DFT results

crystal  symmetry  system  method  remark  CBM effective mass [mₑ]
ordered Cs0.5Na0.5Br  P4/nmm  under biaxial strain of +1.5% in the (001) plane  GGA-PBEsol  -  0.36
Al5P2As2Sb  R3m  -  r2SCAN meta-GGA  -  0.33
Cu2ZnCdGa2S6  P1  under biaxial strain of -1.2% in the (001) plane  HSE06 hybrid DFT  -  0.19
YCuF6  R-3  -  HSE06 hybrid DFT  doubtful: it relaxed to a cell whose proportions differ from the given one's by over 8%  1.58
C2Cl4N3P  Cmcm  -  DFT-LDA  doubtful  6.57
SrSbAsO6  P-31m  -  r2SCAN meta-GGA  -  0.53
CsNa2NbSe4  I-42m  -  HSE06 hybrid DFT  -  0.91
AlN  Fm-3m  -3% uniaxial strain along [110]  WC  doubtful  0.37